## freestanding (010)-oriented monoclinic Hf0.5Zr0.5O2 (P21/c) thin film with a thickness of 6 cation layers, Hf and Zr in alternate planes, at -3% biaxial strain, bare
r²SCAN+rVV10 results
remark: not checked against measurements
average bond length of 2-fold coordinated O at the surface with the lower vacuum level: 1.96 Å
mean Bader (AIM) charge per O atom bonded to 2 cations at the face whose vacuum level lies lower: -1.23 e
average bond length of 4-fold coordinated O at the surface with the lower vacuum level: 2.20 Å
mean Bader (AIM) charge per O atom bonded to 4 cations at the face whose vacuum level lies lower: -1.36 e

## free-standing HfO2(111) (rhombohedral R3 parent phase, thickness of 5 cation layers), indexed on a 5.1 × 5.1 × 5.1 Å cell, 1×2 cell, with 1 × (O²⁻ added on the positive face and O²⁻ taken off on the negative face) per 88 Å² cell, faces named by its polarization as cut
r²SCAN+rVV10 results
remark: not checked against measurements; the film left that phase as it relaxed, and what it became depends on the search
mean cation–O bond length for 2-coordinate O on the positively polarized surface: 1.99 Å
average Bader charge of O_2c on the P+ surface: -1.25 e
mean cation–O bond length for 3-coordinate O on the positively polarized surface: 2.16 Å
average Bader charge of O_3c on the P+ surface: -1.34 e
mean cation–O bond length for 4-coordinate O on the positively polarized surface: 2.17 Å
average Bader charge of O_4c on the P+ surface: -1.33 e

## a free-standing (110) film of 5 cation layers cut from polar orthorhombic (Pca21) ZrO2, polar axis c, bare
r²SCAN+rVV10 results
remark: not checked against measurements
mean M–(μ_2-O) bond distance on the face with the higher vacuum energy level: 2.03 Å
Bader charge averaged over O atoms bound to 2 cations on the face of higher vacuum level: -1.28 e
mean M–(μ_3-O) bond distance on the face with the higher vacuum energy level: 2.15 Å
Bader charge averaged over O atoms bound to 3 cations on the face of higher vacuum level: -1.33 e

## free-standing rutile (P42/mnm) TiO2(100) slab with 10 cation layers, bare
r²SCAN+rVV10 results
remark: not checked against measurements
average bond length of 2-fold coordinated O at the surface with the lower vacuum level: 1.84 Å
mean Bader (AIM) charge per O atom bonded to 2 cations at the face whose vacuum level lies lower: -1.06 e
average bond length of 3-fold coordinated O at the surface with the lower vacuum level: 1.99 Å
mean Bader (AIM) charge per O atom bonded to 3 cations at the face whose vacuum level lies lower: -1.20 e